| Formula | Symmetry | System | Functional | Remark | Result |
|---|---|---|---|---|---|
| the gas-phase dissociation Ge(OH)(iPr-amd)⁺ → Ge(iPr-amd) + OH⁺ | - | iPr-amd: N,N'-diisopropylacetamidinato | ωB97M-V//ωB97X-D3(BJ) | not checked against measurements | dissociation energy at 0 K 9.79 eV |
| N at the coincidence interface of Cu(111) with N-terminated wurtzite AlN(000-1) | - | one solute atom per 0.72 nm², matched at 13:9 surface cells, rotated by 13.9°, AlN strained by -2.2% and -2.2% | DFT-r2SCAN | not checked against measurements; an idealized interface, with no sites tried inside the AlN; the cell's two interfaces act on each other across the thin layer; the fracture surfaces are metastable; the conductor would break within itself first; includes a transfer of charge that parted faces wouldn't have | free-surface segregation energy from an interstitial site in bulk Cu (negative if bound) (solute on the AlN fracture surface) -1.92 eV |
| amorphous indium gallium oxide with an atomic In:Ga ratio of 1:2 | - | O atom (neighbours Ga at 1.84 Å (which has 4 O), Ga at 1.90 Å (4 O), Ga at 1.93 Å (4 O); 3.87 Å from the defect) at an O vacancy (charge +2; the missing O was bonded to 2 In and 1 Ga; nearest metals Ga at 2.2 Å, In at 2.5 Å, Ga at 2.5 Å, In at 2.9 Å and In at 3.5 Å) | r2SCAN ΔSCF | not checked against measurements; a learned potential made the glass; without the cell's charged background, about 0.2 eV higher per unit of positive charge | core-level O 1s binding-energy shift (relative to its element's mean in the defect-free film) 0.66 eV |
| Ti(CH$_3$)Cl$_3$ + SiH$_2$Cl$_2$ → Ti(SiHCl$_2$)Cl$_3$ + CH$_4$ (silylation, gas phase) | - | - | r2SCAN-D4//ωB97X-D3(BJ) | not checked against measurements | reaction enthalpy at 298 K 3.3 kJ/mol |
| Ru | Fm$\bar{3}$m | in biaxial tension in (100), equal strains in the plane, free along its normal | DFT-r2SCAN | run without spin, though a magnetic state lies lower at the highest stress | stiffness of the softest long-wavelength acoustic wave (at 4% biaxial strain) 125.8 GPa |
| amorphous indium zinc oxide with an atomic In:Zn ratio of 5:1 | - | O atom (neighbours In at 2.11 Å (which has 5 O), In at 2.12 Å (5 O), In at 2.23 Å (6 O), In at 2.27 Å (6 O); 3.8 Å from the defect) at an O vacancy (charge +2; the missing O was bonded to 3 In; nearest metals In at 1.9 Å, In at 2.1 Å, In at 3.0 Å, In at 3.6 Å and In at 3.7 Å) | r2SCAN with half a core hole | such values missed their lab check; a learned potential made the glass; includes a lasting rearrangement of the glass | shift of the onset of the O K-edge absorption (relative to the same atom without the defect) -0.16 eV; shift of the centroid of the O K-edge absorption (relative to the same atom without the defect) 0.57 eV |
| substrate-free HfO$_2$ film with a thickness of 6 cation layers, cut parallel to the (100) plane of the polar Pca21 crystal | - | polar axis c, 1×2 cell, bare, doped with 1 La for Hf and 1 F for O per 51 Å² cell, dopants in the second cation layer | r2SCAN+rVV10 | not checked against measurements; the k-mesh can miss a band edge | ionisation energy (face near the dopants) 7.35 eV; ionisation energy (far face) 7.67 eV; electron affinity (face near the dopants) 3.20 eV; electron affinity (far face) 3.52 eV; calculated band gap (counting any surface states) 4.15 eV |
| intermediate formed when N2H4 oxidatively adds to RhCl3 in the gas phase to afford Rh(NH2)2Cl3 | - | spin singlet, original and newly formed bonds coexisting | PBE0-D3(BJ)//ωB97X-D3(BJ) | not checked against measurements; a ground state's spin is unsure | enthalpy at 298 K relative to the separated reactants -189.3 kJ/mol |
| interstitial H near the interface of HfO2 on Si(001) | - | 0.8 Å into the amorphous HfO2 from interface 2, the lower (001) face of Si against HfO2, bonded to 1 O at charge +1, bonded to 2 Hf at charge -1, Fermi level at the VBM of Si, against H2 molecules | DFT-HSE06 | one site in one model; its rebonding leaves an atom further out short of a bond; not checked against measurements | formation energy (charge 0) 1.44 eV |
| vapor-phase addition reaction between Nb((CH$_3$)$_3$CN)(N(CH$_3$)$_2$)3 and CH$_3$OH that yields Nb((CH$_3$)$_3$CNH)(N(CH$_3$)$_2$)3(CH$_3$O) | - | - | ωB97X-D3(BJ) | - | H-O distance (broken bond, in the product) 3.71 Å; H-O Mayer bond order (broken bond, in the product) 0.00; Nb-O distance (new bond in the product) 1.92 Å; Nb-O Mayer bond order (new bond in the product) 0.82; H-N distance (new bond in the product) 1.01 Å; H-N Mayer bond order (new bond in the product) 0.92 |
| single Pd adatom at a close-packed step on vicinal Ta(110) | - | - | DFT-PBEsol | - | distance to the nearest Ta atom (at the step's foot) 2.53 Å; Bader charge (at the step's foot) -0.85 e; magnitude of its Hirshfeld spin moment (at the step's foot) 0.00 μB |
| isolated slab with 6 metal-atom layers built from bulk antipolar Pbca HfO$_2$ in the (100) orientation | - | indexed on a 10.0 × 5.2 × 5.0 Å cell, with 2 HCl taken up on each face per 26 Å² cell | r2SCAN+rVV10 | not checked against measurements; the bare film is only metastable; sensitive to the arrangement of H | change in ionisation energy from the bare film (from the bulk band edge, mean of both faces) 0.90 eV |
| binding of neutral C$_6$H$_9$N$_3$O$_2$ to [TaO(OH)$_3$(H$_2$O)$_2$] in water yielding [TaO(C$_6$H$_8$N$_3$O$_2$)(OH)$_2$] and 3 H$_2$O | - | ligand, in any protonation state: L-histidinate | ωB97M-V/C-PCM//B3LYP-D4 with no outer waters | not checked against measurements, and ωB97M-V/SMD's mean absolute error on binding constants is 9.3 log units | log10 of the equilibrium constant at 25 °C 13.3 |
| hexagonal wurtzite Ga$_{0.67}$Sc$_{0.33}$N(0001) slab between the C-terminated (111) surfaces of two TiC electrodes shorted together | - | 8 cation planes thick, ordered alloy with zigzag chains of the rarer cation, rock-salt TiC strained to fit the film, single domain, at the interface that the polarization points toward | r2SCAN+rVV10 | not checked against measurements; the electrode is strained by up to 6.3%; an electrode reconstructed; an interface reacted | areal density of contacts from the film's Sc to the electrode's Ti 3.5 per nm²; shortest length of contacts from the film's Sc to the electrode's Ti 3.65 Å; mean length of contacts from the film's Sc to the electrode's Ti 3.65 Å |
| (Mg, Zr) co-doped layered hexagonal AlN with 8.33% Mg and 8.33% Zr on the cation sites, layers held flat | - | clamped to the wurtzite phase's (0001) plane at -3% biaxial strain, one quasi-random Al40Mg4Zr4N48 cell | DFT-PBEsol | not checked against measurements | energy relative to the wurtzite film 519.5 meV per formula unit |
| gaseous Mo(MeCp) | - | name: (methylcyclopentadienyl)molybdenum | CCSD(T)//ωB97X-D3(BJ) | - | adiabatic electron affinity 1.09 eV |
| the aqueous cleavage of the Ti-O bond of Ti(OH)3-OSi(OH)3 (a cluster model of a silicate of Ti) by acid hydrolysis with H3O⁺ | - | 3 further explicit waters, etchant at 1 mol/L, hydrolysis | PBE0-D3(BJ)/SMD//B3LYP-D4 | this method missed its lab check; the metal has fewer neighbors than in many solids, so may react far more easily than its film; the metal may hold too few waters; ωB97M-V's barriers on metals are below measured ones; forms with a further bridge, which can be much lower, were left out | Gibbs energy barrier at 25 °C (largest rise from the reactants or any minimum reached first) 33.6 kJ/mol; log10 of the Eyring rate per bond in s⁻¹ (25 °C, 1 mol/L of etchant) 6.9 |
| V_N+H near the h-BN/1L-MoS$_2$ interface | - | 1.8 Å into the h-BN from interface 1 | r2SCAN+rVV10 | one site in one model; includes a wider rearrangement of the stack; its depth differs with its charge; not checked against measurements | binding energy (positive if bound) relative to interstitial H 3.6 Å into the h-BN (Fermi level at mid-gap of monolayer MoS2) 0.43 eV; binding energy (positive if bound) relative to interstitial H 3.6 Å into the h-BN (Fermi level at the CBM of monolayer MoS2) 2.16 eV |
| hydroxyl-terminated α-Al$_2$O$_3$(0001) (15.3 μ-OH/nm²) | - | band of the O-H stretch of hydrogen-bonded OH bonded to two Al and Hf (the higher in wavenumber of 2 such; one mode per cell) at the reacting site after the step O-H* + Hf(OMe)4 → O-Hf(OMe)3* + MeOH, 1.4 nm² cell | r2SCAN+rVV10 | the product may have lower forms | mean length of the stretching bonds 0.968 Å; Cartesian force constant between the bond's two atoms (along the bond) 46.0 eV/Å²; hydrogen-bond length from H to O 2.11 Å |
| ordered inverse spinel Zn$_2$SnO$_4$ | P4$_1$22 | $\mathrm{Sc_{Zn}}$ defect, on the 4a site with 6 O neighbours at a mean 2.13 Å | r2SCAN with HSE06 band edges | a further charge may be stable; this method missed its lab check | highest stable charge 1 e; lowest stable charge 0.00 e |
| Ca-doped wurtzite ZnO with Ca on 25% of cation sites | - | (0001) film at +3% biaxial strain, one quasi-random Zn36Ca12O48 cell, single domain | DFT-r2SCAN | not checked against measurements | piezoelectric constant e33 2.00 C/m²; piezoelectric constant e31 -0.39 C/m²; piezoelectric constant e15 -0.29 C/m²; piezoelectric constant e31,f of a clamped film -1.93 C/m² |
| decomposition of chemisorbed or physisorbed TiI4 to surface-bound TiI3 and I on Si/Ti-terminated Ti5Si3(0001) | - | - | harmonic transition-state theory on RPBE//rev-vdW-DF2 | the program warned about an electronic state; it probably has a faster way to split; no saddle, as the path falls straight to the products; further bonds break past the saddle | log10 of the forward rate constant in s⁻¹ (200 °C) 12.8; log10 of the forward rate constant in s⁻¹ (300 °C) 12.7; log10 of the forward rate constant in s⁻¹ (400 °C) 12.6; log10 of the backward rate constant in s⁻¹ (300 °C, per site at unit coverages) -7.9 |
| AlAs (F-43m) at a substitutional Sn doping level of 6.8×10²⁰ cm⁻³ (Al-site dopant fraction x = 3.12%) | - | periodic array of neutral dopants, at the undoped r2SCAN lattice, no spin-orbit coupling | TASK on r2SCAN geometries | the same calculation in HSE06 missed its lab check; dopant states pin the Fermi level, so the carrier count is an estimate | optical effective mass (undoped host with as many electrons in rigid bands) 0.326 m_e; unscreened plasma energy (undoped host with as many electrons in rigid bands) 0.636 eV |
| hydrogen interstitial (H_i) in amorphous In-Zn oxide with In:Zn = 1:3 | - | 153-atom sample no. 7 | HSE06 (relaxed in HSE06) + transition-state theory with r2SCAN prefactors | a learned potential made the glass; the activation energy is too high, to judge by measurements | log10 of the defect's diffusivity in cm²/s (charge +1, at 100 °C) -17.5 |
| bond scission in Mo(PF$_3$)$_3$* to give Mo(PF$_3$)$_2$* and PF$_3$* on a β-Mo$_2$N(001) slab terminated by Mo and N atoms | - | - | harmonic transition-state theory on rev-vdW-DF2 | this method missed its lab check on barriers; an earlier saddle may be higher; further bonds break past the saddle | log10 of the forward rate constant in s⁻¹ (200 °C) 9.2; log10 of the forward rate constant in s⁻¹ (300 °C) 9.8; log10 of the forward rate constant in s⁻¹ (400 °C) 10.2; log10 of the backward rate constant in s⁻¹ (300 °C, per site at unit coverages) 9.0 |
| amorphous indium gallium oxide with an atomic In:Ga ratio of 1:5 | - | O atom (bonded to 2 In and 2 Ga; 4.00 Å from the defect) at an O vacancy holding one H (charge -1; as H on metal; the missing O was bonded to 4 Ga; nearest metals Ga at 1.4 Å, Ga at 1.8 Å, Ga at 2.3 Å, Ga at 2.5 Å and Ga at 3.3 Å) | HSE06 on r2SCAN geometries | such values missed their lab check; a learned potential made the glass; it may ionize in a larger cell; metals trap two of the electrons, and in HSE06 such forms are almost never as stable as charge +1 | quadrupole coupling C_Q of ¹⁷O -1.60 MHz |
| zinc-blende InP | F-43m | C on P's site next to Si on In's site, charge 0, atom: In with 1 C at 2.30 Å and 3 P at 2.59 to 2.63 Å, 2.3 Å from the defect | DFT-r2SCAN | - | Bader charge of In (ground state) 0.90 e; change in the Bader charge of In (from the perfect crystal) 0.08 e |
| bare (001) surface of monoclinic WO$_3$ | - | band of the symmetric Mo-O stretch of O bonded to Mo and W (one mode per cell) at the reacting site after the step MoO2Cl2 → MoO2Cl* + Cl*, 1.1 nm² cell | rev-vdW-DF2 | the product may have lower forms | mean length of the stretching bonds 1.749 Å |
| amorphous multicomponent oxide with In, Ga and Zn cations in a mole ratio of 3:2:1 | - | In atom (bonded to 6 O; 3.96 Å from the defect) at an O vacancy holding one H (charge +1; as H on metal; the missing O was bonded to 2 In, 1 Ga and 1 Zn; nearest metals Ga at 1.9 Å, Zn at 2.1 Å, In at 2.3 Å, In at 2.7 Å and In at 3.2 Å) | HSE06 on r2SCAN geometries | such values missed their lab check, which had only other elements; a learned potential made the glass | quadrupole coupling C_Q of ¹¹⁵In -169 MHz |
| Ge | - | interstitial vanadium atom, in its lowest form at each charge | DD-r2SCAN | - | relaxation volume (charge +2, Fermi level at the valence band top) 14.4 Å³; relaxation volume (charge +2, Fermi level at the conduction band bottom) 29.9 Å³; slope of the formation energy with tensile biaxial strain in the (001) plane (charge +2, Fermi level at the valence band top) -87 meV/%; slope of the formation energy with tensile strain under uniaxial stress along [110] (charge +2, Fermi level at the valence band top) -43 meV/% |
| CH$_3$OH(ads) → CH$_3$O(ads) + H(ads) on Mo(110) at a C$_6$H$_6$ precoverage of 1.7 nm⁻² | - | 1.75 nm² cell | r2SCAN+rVV10//rev-vdW-DF2 | the same calculation in rev-vdW-DF2 missed its lab check on clean surfaces' barriers | activation barrier from the adsorbed reactant 0.30 eV; reverse activation barrier from the separately adsorbed products 1.97 eV |
| (101)-oriented alpha-cristobalite SiO$_2$ with 4.9 Q3 Si-OH surface sites per nm² | - | band of the rock of CH3 bonded to Al (5 modes per cell) at the reacting site after the step O-SiMe3* + Al2Me6 → O-Al2Me5* + SiMe4 (earlier: SiMe3(NMe2) binds at O-H and loses NMe2 as HNMe2), 1.6 nm² cell | r2SCAN+rVV10 | such values missed their lab check in r2SCAN+rVV10; the product may have lower forms; less sure, as it couples to atoms that were held | harmonic wavenumber of the band's lowest mode 570 cm-1; harmonic wavenumber of the band's highest mode 633 cm-1; harmonic wavenumber (as seen by a field normal to the surface) 614 cm-1; harmonic wavenumber (as seen by a field parallel to the surface) 619 cm-1 |